Computed values

| compound | symmetry | case | method | remark | result |
|---|---|---|---|---|---|
| SiMe2(NMe2)2 adsorbed on fluorinated rutile SnO2(110), with 4.7 terminal F and 4.7 bridging F per nm² | - | coverage 0.78 per nm², intact | RPBE-D3//r2SCAN+rVV10 | not checked against measurements; the gap nearly closes, so it's sensitive to the cell and method; depends on the slab's thickness | adsorption energy (negative if bound) -1.81 eV |
| oxygen vacancy with an added fluorine atom near the interface of orthorhombic HfO2(100) deposited on amorphous SiO2 | - | 0.7 Å beyond interface 1, inside orthorhombic HfO2 | HISS | one site in one model; a lower state of another sort isn't counted; not checked against measurements | binding energy (positive if bound) relative to a free F atom (Fermi level at the VBM of orthorhombic HfO2) 2.09 eV; binding energy (positive if bound) relative to a free F atom (Fermi level at mid-gap of orthorhombic HfO2) 5.54 eV |
| A-type La2O3 | - | Ge–Al defect pair (GeLa–AlLa), lowest-energy configuration for each charge state | HSE06 | its two charges lie on unlike sites or axes; not checked against measurements | transition level above valence band (-1/-3) 4.47 eV |
| zinc-blende InP | F-43m | substitutional Mo impurity at the In site (MoIn), M_tot = 2 μ_B at q = +1, M_tot = 1 μ_B at q = 0 | HSE06 | such values missed their lab check | emission width at 0 K (electron capture at charge +1) 0.11 eV; emission width at 0 K (hole capture at charge 0) 0.11 eV |
| the product complex of the gas-phase protolysis Rh(CH2CHCH2)(CO)2 + PH3 → Rh(PH2)(CO)2 + CH3CHCH2 | - | singlet | PW6B95-D3(BJ)//ωB97X-D3(BJ) | not checked against measurements | enthalpy at 298 K relative to the separated reactants -34.3 kJ/mol |
| SiMe3Cl adsorbed on fluorinated α-Al2O3(0001), with 5.1 terminal F and 5.1 bridging F per nm² | - | molecular adsorption, coverage 0.73 nm⁻² | r2SCAN+rVV10 | - | shortest bond from adsorbate Cl to surface Al 2.37 Å; largest change in Si-Cl bond length on adsorption 0.119 Å; largest change in Si-C bond length on adsorption -0.015 Å |
| monoclinic HfO2 | P2_1/c | vacancy–W defect pair (VO–WHf), charge +1, spin 1/2, on the O site with 4 Hf at a mean 2.20 Å, about C1 symmetry, nucleus: W with 6 O at 1.94 to 2.21 Å, part of the defect and with the most spin | r2SCAN on HSE06 geometries | transition-metal guests' couplings missed their lab check; the orbital term is left out, and may be large; the isotropic part lacks core polarization; in a test radical the isotropic part was over 25% off the all-electron value | axial ¹⁸³W hyperfine coupling b (A∥ = a + 2b) -27.5 MHz |
| O_i near the a-Al2O3/1L-MoS2 interface | - | 2.1 Å into amorphous Al2O3 from interface 1, bonded to 1 Al + 1 O at charge +2 and to 2 Al + 1 H at charge -2 | HSE06+D3(BJ) | one site in one model | net spin moment (charge state +2) 0.00 μB; length of the O atom's shortest bond, to O (charge state +2) 1.480 Å; intrinsic atomic orbital (IAO) charge of the O atom (charge state +2) -0.46 e |
| an S vacancy with added H near the interface of amorphous HfO2 on monolayer MoS2 | - | 1.5 Å into the monolayer MoS2 from interface 1 | r2SCAN+rVV10 | one site in one model; the passivant doesn't stay bonded at the defect; a broken-symmetry spin state; its depth differs with its charge; the same calculation in HSE06 missed its lab check | transition level above valence band of monolayer MoS2 (0/-1) 1.59 eV |
| zinc-blende BAs | - | substitutional Ir impurity at the B site (IrB) | HSE06 | - | lowest stable charge -1 e |
| hexagonal wurtzite CdS (P6₃mc) containing 2.8×10²⁰ Br per cm³ on S sites, 1.39% of them | - | neutral dopants in a periodic supercell, lattice constants fixed at the undoped r2SCAN+rVV10 values, without SOC | r2SCAN | the same calculation in HSE06 missed its lab check | Fermi level above the valence band edge 2.324 eV; rise of the absorption edge 0.755 eV; optical effective mass of the electrons 0.306 m_e; unscreened plasma energy 1.12 eV |
| 4H-SiC | P6_3mc | P–Cl defect pair (PC–ClC), 4H polytype, charge -1, spin 1/2, on the hexagonal site of C and the quasi-cubic site of C, about C1 symmetry, nucleus: C with 4 Si at 1.87 to 1.89 Å, 4.42 Å from the atom with the most spin | r2SCAN on HSE06 geometries | probably depends on the cell's size | net spin on the atom (in its Voronoi cell) 0.015 electrons |